First-principles data

wurtzite Al0.75Sc0.25N in which Ti replaces 8.33% of the cations and C replaces 8.33% of the anions, σ = 0, monodomain, single SQS configuration, Al32Sc12Ti4C4N44 / LDA (remark: not checked against measurements) / e33: 2.94 C/m² / e31: -0.79 C/m² / e15: -0.22 C/m² / piezoelectric stress constant e31,f of a clamped thin film: -2.87 C/m²
Mo thermal ALD on Mo(110) with MoF6 as the precursor and H2 as the co-reactant, doses: 10 Pa for 2 s then 100 Pa for 10 s, with 5 s purges / a mean-field microkinetic model on optB88-vdW//rev-vdW-DF2 (worse than guessing on published processes) (remark: this model missed its lab check; self-limited growth) / net Mo deposition per ALD cycle at 300 °C: 0.75 atoms/nm² / net Mo deposition per ALD cycle at 400 °C: 2.0 atoms/nm²
Al5W [P6322], 0.2 at.% excess W / RPBE + transition-state theory with r2SCAN vibrations (remark: the same calculation in r2SCAN missed its lab check on diffusion in compounds; a lower path may exist) / Ea of the formula-unit net-transport diffusivity (not tracer) at 300 °C, ⊥ c: 2.55 eV / common logarithm of the basal-plane net-transport diffusivity (not the tracer value) of whole formula units in cm²/s at 100 °C: -37.3 / common logarithm of the basal-plane net-transport diffusivity (not the tracer value) of whole formula units in cm²/s at 300 °C: -25.3 / common logarithm of the basal-plane net-transport diffusivity (not the tracer value) of whole formula units in cm²/s at 400 °C: -21.9
aqueous conversion of [Fe(C2H4NO2)(H2O)4]⁺ (octahedral, quintet, ligand bound by 1 amine N and 1 carboxyl O) to [Fe(C2H4NO2)(H2O)3]⁺ (trigonal bipyramidal, quintet, ligand bound by 1 amine N and 1 carboxyl O), balanced by liquid water; ligand, in any protonation state: glycinate / r2SCAN-D4/SMD//B3LYP-D4 with no outer waters (remark: not checked against measurements) / standard Gibbs energy change (ΔG°, 25 °C): 13.9 kJ mol⁻¹
Au [Fm-3m], Y on Au's site at the intrinsic stacking fault on (111) / RPBE on rescaled r2SCAN geometries (VASP) (remark: not checked against measurements) / ΔE_seg (site adjacent to the fault plane, nearest position, negative = segregation favored): -0.028 eV
ordered InAs0.25P0.75 [P-43m], H interstitial, ordered structure, atoms exchanged with the bulk elements / r2SCAN+rVV10 with HSE06 band edges (remark: a lower state may be missing; not checked against measurements) / E_form (EF at midgap): 0.77 eV / favored charge state for the Fermi level at the gap center: 1 e
monoclinic HfO2 [P21/c], complex of O-site F and the H interstitial, charge +1, spin 1/2, on the O site with 3 Hf at a mean 2.08 Å, about C1 symmetry, nucleus: Hf with 7 O at 2.10 to 2.23 Å and 1 H at 2.34 Å, with the most spin / DD-PBE0 on HSE06 geometries (remark: this charge is never the stable one) / net spin within the atom's Voronoi cell: 0.295 electrons
4H-SiC [P63mc], vacancy of C next to a vacancy of Si, on the hexagonal site of Si and the quasi-cubic site of C, net spin 2 μB at charge 0 and 1 μB at charge -1, in a metastable form at charge -1 / HISS + one-dimensional multiphonon theory with HSE06 coupling (remark: the spin is unsure; from an extrapolated curve; other routes probably dominate; such values missed their lab check badly, and real capture can be far faster) / direct NMP electron capture cross section, 300 K, charge state 0: 1.6e-18 cm²